Simulation summary

DFT-PBEsol run on a 2-atom Pt cluster on bare cubic TaN(100), distorted, lowest form found, unreacted with the surface (remark: the same calculation in r2SCAN+rVV10 missed its lab check; rests on an intact structure that is metastable against reacting with the surface; a soft, vacancy-free slab, unlike the real crystal) finished: average adatom–adatom binding energy per atom of the cluster, isolated-adatom reference (positive = attractive) = 0.30 eV, E_detach (one atom to an isolated adatom) = 0.60 eV, formation energy per atom with respect to bulk metal = 0.95 eV
r²SCAN+rVV10 run on monoclinic (P21/c) HfO2 with Si on 6.25% of the cation sites, clamped to the polar phase's (001) plane at -3% biaxial strain, in its own lowest orientation, one quasi-random Hf30Si2O64 cell finished: effective coordination number of silicon = 5.5, mean bond length around Si = 1.814 Å, effective coordination number of hafnium = 6.4, mean bond length around Hf = 2.097 Å, effective coordination number of oxygen = 3.2, mean bond length around O = 2.067 Å